First-principles data

Calculations on a sheet of PbCdI4 (C2/m) (2 layers) with HSE06+D3 yield a mean electron mass of 0.37 m_e.
With DFT-PBEsol, we obtain for orthorhombic MgTa2Se2S2 (Pnnm) (remark: doubtful: the gap is so narrow that the bands may be inverted) a mean electron mass of 0.56 m_e.
Calculations on CaMgMo2O8 (P2) with DFT-r2SCAN (remark: doubtful) yield a mean electron mass of 4.02 m_e.
Calculations on Y2Sc2Cu4O4TeSe3 (I4mm) with DFT-PBEsol yield a mean electron mass of 1.79 m_e.
With DFT-PBEsol, we obtain for monoclinic InAlGa3BP6 (Cm) a mean electron mass of 0.27 m_e.
Calculations on monoclinic Li6Ac2AsP3 (Cm) with DFT-PBEsol (remark: doubtful) yield a mean electron mass of 0.26 m_e.
Calculations on monoclinic TaNbI6Br2 (C2) with r²SCAN+D3(BJ) yield a mean electron mass of 1.54 m_e.
With r²SCAN+rVV10, we obtain for orthorhombic KLi2Sb (Pmmn) a mean electron mass of 0.30 m_e.